- amorphous Si20Se80 (at.%): HSE06 hybrid DFT (remark: a learned potential made the glass) theoretical E_gap (excl. tail states) 2.55 eV
- amorphous As32Te25.8Se42.2 (at.%): HSE06 hybrid DFT (remark: a learned potential made the glass) theoretical E_gap (excl. tail states) 1.74 eV